First-principles data

With r2SCAN+rVV10 on rescaled r2SCAN geometries, we obtain for an O interstitial (O_i) in ditungsten carbide (W2C) [P-31m] (lowest-energy site, O coordinated by 4 W and 3 C, relative to gas-phase O2) (remark: not checked against measurements) a solution energy E_sol excluding zero-point energy of -0.59 eV and an energy of solution corrected for zero-point vibrations using r2SCAN frequencies of -0.54 eV.
Calculations on a Ga atom (bonded to 4 O; 3.27 Å from the defect) at an O vacancy holding two H (charge +2; as one H on metal and a hydroxyl; the missing O was bonded to 3 Ga; nearest metals Ga at 1.8 Å, Ga at 1.9 Å, Ga at 2.3 Å, Ga at 3.0 Å and Ga at 3.7 Å) in non-crystalline Ga2O3 with HSE06 on r2SCAN geometries (remark: such values missed their lab check; a learned potential made the glass) yield a ⁷¹Ga QCC (C_Q) of 12.4 MHz.
Calculations on diffusion of Re along the (10-12)[1-210] symmetric tilt GB in hcp Ru with DFT (r2SCAN) (remark: this method missed its lab check) yield a migration energy of the substitutional rhenium–ruthenium vacancy complex along [1-210] of 2.28 eV and a migration energy of the substitutional rhenium–ruthenium vacancy complex along [10-1-1] of 2.71 eV.
Calculations on *CH2CHCC → *CHCHCC + *H over Rh(100) with r2SCAN+rVV10//rev-vdW-DF2 (remark: the same calculation in rev-vdW-DF2 missed its lab check) yield an energy barrier for the surface reaction from the adsorbed initial state of 0.38 eV.